MgCdPbZnTe4 (space group Cm), 1 + 1 superlattice | PET-OMat-S (machine-learned potential) | maximum phonon frequency at Γ (simulation cell): 234.8 cm-1
NaLiTeSe (space group P3m1, #156), superlattice with a 2 + 2 repeat | PET-OMAD-S (machine-learned potential) | maximum phonon frequency at Γ (simulation cell): 242.1 cm-1
BaSrZrSnO6 (space group Pmmm, #47), superlattice with a 1 + 1 repeat | MACE-MPA-0+D3(BJ) (machine-learned potential) | maximum phonon frequency at Γ (simulation cell): 741.5 cm-1
Li2SrTaNbO7 (space group I4mm, #107), superlattice with a 1 + 1 repeat | SevenNet-0 (machine-learned potential) | maximum phonon frequency at Γ (simulation cell): 767.1 cm-1
Th2P2SeS (space group P4mm, #99), superlattice with a 1 + 1 repeat | MACE-MPA-0 (machine-learned potential) | maximum phonon frequency at Γ (simulation cell): 295.2 cm-1